DFT results

| crystal | space group | system | theory | result | measured |
|---|---|---|---|---|---|
| Mo₃W₅N₈ | C2/m, #12 | +1.2% [001] uniaxial strain | MACE-MPA-0 (machine-learned potential) | total energy per atom referenced to zero strain 3.846 meV/atom; uniaxial normal stress (compression negative) 10.29 GPa | - |
| InCuGa2O4 | P-6m2 | - | DFT-PBEsol | incompressibility 154 GPa | - |
| SiGe | P6₃/mmc, #194 | - | GFN1-xTB (tight binding) | density of states N(E) averaged over approximately EF ± 0.2 eV 0.488 states/eV per atom; Fermi velocity averaged over the Fermi surface 6.332 10⁵ m/s; energy relative to the Imm2 phase 377.3 meV/atom | - |
| Ag₃Cu₃Sn₂ | R3m, #160 | - | SevenNet-l3i5 (machine-learned potential) | mean atomic volume 17.1 A^3/atom | - |
| PbMgS₂ | R3m, #160 | - | GLLB-SC | conduction-band effective mass 0.61 m_e | - |
| Nb₂C | P3̄m1, #164 | (0001) biaxial strain, ε = -1% | DFT-PBEsol | length of lattice vector a 3.079 Å; lattice parameter c 4.977 Å; calculated density 8.039 g/cm³; average nearest-neighbor distance 2.172 Å; shortest C–X distance (X in the first shell) 2.172 Å; largest C–ligand distance in the first coordination shell 2.172 Å | unstrained Nb2C (Mo2C type, P-3m1): density = 7.85 g/cm³ (x-ray); unstrained Nb2C (Mo2C type, pseudohexagonal, P-3m1): a = 3.128, c = 4.974 Å |
| PbTiS₄ | Cmmm, #65 | - | DFT-PBEsol | calculated density 4.724 g/cm³; average nearest-neighbor distance 2.434 Å; length of lattice vector a 8.375 Å; b 8.493 Å; lattice parameter c 3.788 Å; ⟨d⟩ from the Ti site to its 6 NNs 2.407 Å | - |
| YSc₂AlN₄ | I4/mmm, #139 | - | r2SCAN+D3(BJ) | formation energy per atom -1.84 eV per atom | - |